Simulation summary

Formula & Space group & Case & Theory & Remark & Result \\
\hline
Dy2O3 & Ia-3 & Li on Dy's site, on the 8a site with 6 O neighbours at a mean 2.28 Å & r2SCAN meta-GGA & this charge state isn't settled & lithium Bader net charge at a total defect charge of +2 0.90 e; lithium Bader net charge at a total defect charge of +1 0.90 e; lithium Bader net charge at a total defect charge of -2 0.93 e \\
O-site co-substituted BaZrO3 perovskite (1 N + 1 F, 8-f.u. cell) & - & Pmm2 symmetry, lowest in energy of the configurations tested, relaxed at zero stress & r2SCAN+rVV10 & not checked against measurements; its symmetry isn't settled & O weight at the valence band maximum (VBM) 0.53; N weight at the valence band maximum (VBM) 0.39; Zr contribution to the conduction band minimum 0.89; Ba contribution to the conduction band minimum 0.07 \\
amorphous In2O3 & - & O atom (neighbours In at 2.06 Å (which has 5 O), In at 2.12 Å (6 O), In at 2.15 Å (6 O); 3.86 Å from the defect) at an O vacancy (charge +2; the missing O was bonded to 4 In; nearest metals In at 2.1 Å, In at 2.1 Å, In at 2.6 Å, In at 3.0 Å and In at 3.5 Å) & LAK on r2SCAN geometries & such values missed their lab check; a learned potential made the glass & C_Q(¹⁷O) 4.35 MHz; electric-field-gradient (EFG) asymmetry η 0.59 \\
amorphous In-Ga-Zn-O (In:Ga:Zn = 1:2:1) & - & Ga atom (bonded to 5 O at 1.85 to 2.22 Å), defect-free, melt-quenched sample 5 & r2SCAN meta-GGA & such values missed their lab check; a learned potential made the glass & ⁷¹Ga quadrupole coupling constant (C_Q) 16.3 MHz; electric-field-gradient (EFG) asymmetry η 0.41 \\
MoOCl3* → MoOCl2* + Cl* on the Si-terminated Mo5Si3(110) surface & - & - & harmonic transition-state theory on r2SCAN+rVV10//rev-vdW-DF2 & the same calculation in rev-vdW-DF2 missed its lab check on barriers; a bond is so stretched that an adsorbate may be little more than its pieces; the barrier may be too low, as DFT didn't follow the whole path & decadic logarithm of the forward rate coefficient in s⁻¹ at 200 °C 10.6; decadic logarithm of the forward rate coefficient in s⁻¹ at 300 °C 11.0; decadic logarithm of the forward rate coefficient in s⁻¹ at 400 °C 11.2 \\
amorphous In-Ga-Zn oxide (In:Ga:Zn = 1:4:1) & - & Ga atom (bonded to 4 O; 3.26 Å from the defect) at an O vacancy holding one H (charge +1; as H on metal; the missing O was bonded to 1 In, 1 Ga and 2 Zn; nearest metals Zn at 1.9 Å, Zn at 1.9 Å, In at 2.2 Å, Ga at 2.5 Å and Ga at 3.6 Å) & r2SCAN meta-GGA & not checked against measurements; a learned potential made the glass; without the cell's charged background, about 0.2 eV higher per unit of positive charge; with the core hole its sign may differ & Ga 1s BE shift (initial state only) vs. mean Ga BE of the defect-free film 0.14 eV; initial-state ΔBE(Ga 1s) vs. the same atom without the defect 0.06 eV \\
reaction Al(N(CH3)2)Cl2* → AlCl2* + N(CH3)2* on Al/Cu-terminated θ-CuAl2(101) & - & - & harmonic transition-state theory on RPBE//rev-vdW-DF2 & - & decadic logarithm of the forward rate coefficient in s⁻¹ at 200 °C 7.7; decadic logarithm of the forward rate coefficient in s⁻¹ at 300 °C 8.7; decadic logarithm of the forward rate coefficient in s⁻¹ at 400 °C 9.4; log10 of the reverse rate coefficient in s⁻¹ per surface site at 300 °C, for unit coverages of the reacting species 11.2; log10 of the reaction probability per gas-surface collision at 300 °C -1.3 \\
amorphous In-Ga-O with In:Ga = 2:1 & - & O atom (bonded to 4 In; 3.49 Å from the defect) at interstitial H (charge -1; as a hydroxyl; nearest metals In at 2.8 Å, In at 2.9 Å, Ga at 2.9 Å, In at 3.0 Å and In at 3.1 Å) & LAK on r2SCAN geometries & such values missed their lab check; a learned potential made the glass; metals trap two of the electrons, and in HSE06 such forms are almost never as stable as charge +1; includes a lasting rearrangement of the glass; the sign means little, as η is near 1 & C_Q(¹⁷O) 1.60 MHz \\
gas-phase dissociative electron attachment e⁻ + V(SiMe3)Cl3 → VCl3 + SiMe3⁻ & - & - & PBE0-D3(BJ)//ωB97X-D3(BJ) & not checked against measurements & thermochemical threshold Eth(0 K) 0.92 eV \\
silicon dangling bond back-bonded to one silicon and two germanium atoms near the interface of HfO2/SiO2 on Si0.75Ge0.25(001) biaxially strained to match silicon & - & 0.6 Å into the Si0.75Ge0.25 from interface 4, the lower (001) face of Si0.75Ge0.25 against SiO2, total charge 0, reaction: Si-F → bare Si + F in a nearby bond & HISS + transition-state theory with a kT/h prefactor & one path at one site in one model; more than one step, with one saddle converged; not checked against measurements & lg kf at 125 °C, kf in s⁻¹ -21.5; lg kf at 400 °C, kf in s⁻¹ -7.2; log10 of the reverse rate in s⁻¹ at 125 °C 3.9; log10 of the reverse rate in s⁻¹ at 400 °C 7.8 \\
cubic RuTi & #221 & silicon-for-ruthenium substitution & r2SCAN meta-GGA & not checked against measurements & dissolution energy of Si with elemental bulk Si and Ru as reference states 1.07 eV \\
an O vacancy near the interface of amorphous SiO2 on monolayer MoS2 & - & 4.5 Å into the amorphous SiO2 from interface 1, total charge +1, reaction: Si-H-Si → Si-Si + H on a nearby anion & HISS & one path at one site in one model; the products have a lower arrangement; not checked against measurements & reverse barrier 1.74 eV; energy change of the reaction (products minus reactants) 0.52 eV \\
reaction CH3* → CH2* + H* on Si-terminated CoSi2(111) precovered with 5.4 CH3 per nm² & - & in-plane cell area 1.12 nm² & harmonic transition-state theory on r2SCAN+rVV10//rev-vdW-DF2 & the same calculation in rev-vdW-DF2 missed its lab check on clean surfaces' barriers; the surface itself rearranges; the layer rearranges into a lower form than its reference; counts from the reactant's rearranged layer & decadic logarithm of the forward rate coefficient in s⁻¹ at 200 °C 1.7; decadic logarithm of the forward rate coefficient in s⁻¹ at 300 °C 3.7; decadic logarithm of the forward rate coefficient in s⁻¹ at 400 °C 5.0 \\
Al3Ir & P63/mmc & free-standing 1.49 nm thick (11-20) film, 7 atomic layers & RPBE on rescaled r2SCAN geometries & not checked against measurements & energy per atom relative to the bulk crystal at 0 K 0.141 eV per atom; effective surface energy γ_eff at 0 K (excess energy per nominal area) 1.08 J m-2 \\
dissociation of adsorbed AlCl3F into adsorbed AlCl3 and F on the Al/Ru-terminated RuAl(110) surface & - & - & rev-vdW-DF2 & this method puts whole depositions too far uphill & ΔrE for separately adsorbed species 0.25 eV \\
aqueous oxidation of the Si-Sb bond of SiH2(OH)-SbH2 (a cluster model of antimony-doped silicon) by H2SO5 & - & microsolvated by 3 additional waters, 1 M etchant with its components preassociated, oxidation in a single step & ωB97M-V/SMD//B3LYP-D4 & this method missed its lab check; a lower path may exist & ΔG‡ at 25 °C (maximum rise in G from the reactants or any prior minimum) 67.4 kJ mol⁻¹; log10 of the reaction rate per bond in 1/s from the Eyring equation at 25 °C with the preassociated etchant complex at 1 M 1.0 \\